First-principles data

* Si (silicon), As–As defect pair (As_Si–As_Si), minimum-energy configuration at every charge state: r2SCAN (remark: the pair may not be bound) relaxation volume (charge +1, Fermi level at the valence band top) 6.3 Å³, relaxation volume (charge +1, Fermi level at the conduction band bottom) 3.5 Å³, slope of the formation energy with tensile biaxial strain in the (001) plane (charge +1, Fermi level at the valence band top) -48 meV/%, slope of the formation energy with tensile strain under uniaxial stress along [110] (charge +1, Fermi level at the valence band top, minimum over orientations) -54 meV/%, slope of the formation energy with tensile strain under uniaxial stress along [110] (charge +1, Fermi level at the valence band top, maximum over orientations) 9 meV/%
* a-SiO2 slab with 4.1 surface OH per nm², reaction [C2H3O2]* + Ru(chd)(CO)3 → [C2H3O2]Ru(chd)(CO)2* + CO (Ru(chd)(CO)3 = tricarbonyl(1,3-cyclohexadiene)ruthenium) at a full inhibitor layer of acetic acid (bound by AcOH + OH* → C2H3O2* + H2O; 3.4 per nm²), in-plane cell area 1.45 nm²: rev-vdW-DF2//r2SCAN+rVV10 (remark: not checked against measurements; from a constrained structure, not a true saddle; one patch of a glass that a learned potential made; the slab has a lower form) transition-state energy (relative to the separated reactants) 1.13 eV, activation barrier (from the adsorbed state) 1.76 eV
* a-InGaZnO4 slab with 6.9 surface OH per nm², reaction O-[C3H9Si]* + Hf(NMe2)4 → O-Hf(NMe2)3* + [C3H9Si]NMe2 (Hf(NMe2)4 = tetrakis(dimethylamido)hafnium) at a full inhibitor layer of (dimethylamino)trimethylsilane (bound by SiMe3(NMe2) + H* → SiC3H9* + C2H7N; 3.4 per nm²), 1.16 nm² supercell, gas pressure 10 Pa: transition-state theory on rev-vdW-DF2//r2SCAN+rVV10 (remark: not checked against measurements; from a constrained structure, not a true saddle; one patch of a glass that a learned potential made; the slab has a lower form; with estimated vibrations) log10 of the rate constant of the reaction from the adsorbed state in s⁻¹ (250 °C) -16.9
* pristine Ru(0001), C atom (in C5H7CuO2; bonded to O and 2 C; one of 2 alike) of the adsorbed product of the step Cu(acac)2 → Cu(acac)* + acac*, surface coverage 0.99 nm⁻²: RPBE ΔSCF on r2SCAN+rVV10 geometries (remark: its lab check passed, but had no case like this; the product may have lower forms) core-level C 1s binding energy (from the Fermi level, calibrated to one measured line) 285.61 eV
* clean m-HfO2(-111), reaction Hf* + CH3SH(g) → Hf(SCH3)* + H* (on O) at a top Hf atom (originally bonded to 6 O), 1.31 nm² slab cell: ωB97M-V//r2SCAN+rVV10 (remark: not checked against measurements) reaction energy of the ligand's uptake -1.95 eV
* the reaction CH2C(O)CHC* → CHC(O)CHC* + H* on Mo(110): harmonic transition-state theory on optB88-vdW//rev-vdW-DF2 (remark: the same calculation in rev-vdW-DF2 missed its lab check on barriers) log10 of the forward rate constant in s⁻¹ (200 °C) 4.9, log10 of the forward rate constant in s⁻¹ (300 °C) 6.3, log10 of the forward rate constant in s⁻¹ (400 °C) 7.3, log10 of the backward rate constant in s⁻¹ (300 °C, per site at unit coverages) 5.8
* TiSi2 (titanium disilicide) [Fddd, No. 70], solute Rh atoms, rich conditions defined by equilibrium with the elemental solids or by vacancy formation energies falling to zero, other intermetallic or compound phases disregarded: PBEsol on r2SCAN geometries (remark: the same calculation in r2SCAN missed its lab check; this route is in doubt) equilibrium activation energy of diffusion by Ti vacancies, from its most stable site (Ti-rich) 8.29 eV, equilibrium activation energy of diffusion by Si vacancies, from its most stable site (Ti-rich) 2.14 eV, equilibrium activation energy of diffusion by Ti vacancies, from its most stable site (Si-rich) 5.83 eV, equilibrium activation energy of diffusion by Si vacancies, from its most stable site (Si-rich) 5.71 eV
* otherwise hydrogen-covered silicon (001)-(2×1) surface, reaction SiH3CH3(g) → SiH3* + CH3* (dissociative adsorption; SiH3 goes to the Ge atom and CH3 to the Si atom) at neighbouring atoms of two dimers in one row (bare Si and bare Ge), in-plane supercell area 2.36 nm²: HSE06-D3(BJ)//r2SCAN+rVV10 (remark: r2SCAN+rVV10 missed its lab check on barriers) activation barrier (from the adsorbed state) 1.09 eV, transition-state energy (relative to the separated reactants) 0.46 eV, reverse barrier 2.95 eV